Crystal & Symmetry & Case & Theory & Result \\
\hline
Ba3SrNb2O9 & #176 & (10-14) facet & r2SCAN & γ_surf 0.8 J/m2 \\
Ca4Cu2O7 & #14 & - & r2SCAN+U & shear modulus of elasticity 60 GPa; E 153 GPa \\
Sr3Sc2Ge3O12 & Ia-3d & - & r2SCAN & volumetric mass density 4.82 g/cm³; formation energy ΔEcp relative to the most competing phases -44 meV/atom; cohesion energy 5.86 eV per atom \\
Ge2Te3 & #162 & - & vdW-DF3-opt2 & enthalpy of formation 0.0 eV per atom \\
Nb2N3 & #62 & - & r2SCAN & calculated VBM–CBM gap 0.0 eV \\
VTe2 & C2/m & - & r2SCAN+rVV10 & photon-energy span of the hyperbolic band 0.00 eV; C* value in CIELAB colour space 5; lightness L* 72; a* (+ red, − green) -2; color coordinate b* 5; smallest principal value of ħω_p 2.23 eV \\
wurtzite-stannite Cu2ZnGeS4 & Pmn21 & temperature: 300, mass of: Ge, mass: 28.1 & Boltzmann equation in r2SCAN, with Ge's mass set to 28.1 & off-diagonal share of the phonon thermal conductivity at 300 K from r2SCAN Boltzmann transport with one atomic species assigned a different mass 2.04 %; four-phonon contribution to the total scattering rate of heat-carrying phonons at 300 K with one element's mass modified (BTE, r2SCAN) 12.6 %; mean free path Λ50 at which the normalized cumulative κ_lat reaches 0.5 (r²SCAN BTE, one element's mass modified, T = 300 K) 212.3 nm; lattice thermal conductivity along the a axis at 300 K from the Boltzmann transport equation in r2SCAN with the atomic mass of one element changed 8.22 W/mK; b-axis lattice thermal conductivity at 300 K (BTE, r2SCAN) with the atomic mass of one element changed 7.23 W/mK; r²SCAN Boltzmann transport lattice thermal conductivity κ_lat along c at 300 K with an artificial mass for one element 8.95 W/mK \\
chalcopyrite LiInTe2 & I-42d & - & r2SCAN & lattice thermal conductivity along the most conductive direction at 300 K (BTE, r2SCAN) 6.35 W/mK \\